DFT results

crystal & symmetry & system & experiment & functional & remark & result \\
\hline
CdHg$_{6}$Te$_{7}$ & R3m, #160 & neutral interstitial mercury ($\mathrm{Hg_{i}}$), supercell size: 42 atoms & - & LDA & - & largest spin moment on one atom 0.000 μB \\
FrMnO6At & P312 & neutral Mn interstitial, 27-atom cell & - & PBE0 & not the ground state & calculated widest gap near the Fermi level 1.219 eV; calculated gap between filled and empty levels 1.219 eV; net spin moment of the cell 12 μB; largest spin moment on one atom 4.808 μB \\
Mg2PdBi & P4/mmm & - & - & r²SCAN+SOC & doubtful & mean Fermi velocity 7.388 10⁵ m/s \\
VNiGa & I4mm, #107 & (110) surface plane, film thickness 15.1 Å & - & vdW-DF3-opt1 & - & work function 4.6 eV \\
CaMgSn$_{2}$P$_{4}$O$_{16}$ & C2/m, #12 & - & - & GGA-PBEsol & - & median energy of the optical transitions 10.87 eV; energy of mixing from CaSnP2O8 and MgSnP2O8 in the C2/m structure 17.76 meV/atom \\
InGa$_{5}$P$_{6}$ & P2, #3 & neutral indium on the gallium site ($\mathrm{In_{Ga}}$) (site 2 of 3), 24-atom supercell, elemental reference states & - & r²SCAN & - & formation energy 0.4 eV \\
HfRuFeGa & F$\bar{4}$3m, #216 & (110) surface plane, film thickness 8.6 Å & - & GGA-PBEsol & - & density of states within about 0.2 eV of the Fermi level 0.964 states/eV per atom; spin polarisation near the Fermi level -37.61 %; largest spin moment on one atom 2.139 μB \\
ordered Sn$_{0.0625}$Ge$_{0.125}$Si$_{0.8125}$ & P$\bar{4}$2m, #111 & arsenic dopant on a germanium site ($\mathrm{As_{Ge}}$) (site 1 of 2), 1 in every 4 substituted & - & r²SCAN & - & lattice constant a 5.545 Å; lattice constant c 11.02 Å; mean distance from the doped site to its 4 nearest neighbours 2.431 Å; change in volume per atom -0.276 % \\
Pt5SSe5Te4 & P3m1 & As substituting for Se (site 4 of 5), 1 in 15 & - & r²SCAN+D3(BJ)-ATM & - & density of states within about 0.4 eV of the Fermi level 0.305 states/eV per atom \\
Nb2Te & P4/nmm & sheet, 2 layers & - & rev-vdW-DF2 & - & work function 4.0 eV \\
TiMoN$_{2}$ & P$\bar{3}$m1, #164 & (10$\bar{1}$0) surface plane, film thickness 7.4 Å & - & LDA & - & work function 4.6 eV \\
spinel SnGe$_{2}$N$_{4}$ & - & - & - & PET-MAD-S 1.6 (machine-learned potential) & - & volume 11 Å³/atom \\
Ga7AlP8 & Pm & neutral Ga vacancy (site 1 of 5), 32-atom cell & - & LDA & doubtful: the moment doesn't fit the electron count, so bands are partly filled on this k-mesh & net spin moment of the cell 1.316 μB; largest spin moment on one atom 0.162 μB \\
Sc$_{6}$GeAs$_{2}$Te$_{3}$ & P$\bar{1}$, #2 & neutral germanium on the scandium site ($\mathrm{Ge_{Sc}}$) (next to 2 As, 1 Ge and 3 Te), 36-atom supercell, elemental reference states & - & PET-OMat-S (machine-learned potential) & - & formation energy 2.7 eV \\
IrPdZnSn & I$\bar{4}$m2, #119 & (100) surface plane, film thickness 8.3 Å & - & r²SCAN & doubtful & density of states within about 0.2 eV of the Fermi level 0.442 states/eV per atom \\
Ca$_{2}$NiCuSn$_{4}$ & Amm2, #38 & (010) surface plane, film thickness 8.7 Å & - & r²SCAN+rVV10 & - & work function 3.8 eV \\
HgIn2PbICl3 & Cm & - & - & r²SCAN & - & hole mass (harmonic mean over directions) 0.712 m_e; energy of mixing from HgIn2PbCl4 and HgIn2PbI4 in the C2/m structure 5.679 meV/atom \\
Al$_{2}$GaTe$_{3}$ & C2/m, #12 & - & - & GGA-PBEsol & - & density of states within about 0.4 eV of the Fermi level 0.352 states/eV per atom \\
RhSn$_{2}$ & I4/mcm, #140 & - & band gap 0 eV (C16, a metal, no gap) & HISS & - & calculated band gap 0.0 eV \\
SrHN & I4mm, #107 & - & - & GGA-PBEsol & - & hole mass (harmonic mean over directions) 0.802 m_e; shear modulus (Hill average) 25.01 GPa; Young's modulus (Hill average) 66.12 GPa; elastic constant C11 132.3 GPa; elastic constant C12 27.65 GPa \\
Ti$_{3}$Pt$_{4}$Si$_{4}$ & C2/m, #12 & - & - & HSE06 & - & density of states within about 0.4 eV of the Fermi level 0.255 states/eV per atom \\
FeCo$_{3}$Si$_{2}$ & C2/m, #12 & - & - & r²SCAN & doubtful & density of states within about 0.4 eV of the Fermi level 0.347 states/eV per atom; spin polarisation near the Fermi level -27.88 %; largest spin moment on one atom 3.154 μB \\
V4Mo & R-3m & (0001) surface, 4.3 Å film & - & r²SCAN+SOC & - & surface energy 3.0 J/m2 \\
L21 YAu$_{2}$In & - & (110) surface plane, film thickness 7.3 Å & - & GGA-PBEsol & - & surface energy 1.1 J/m2 \\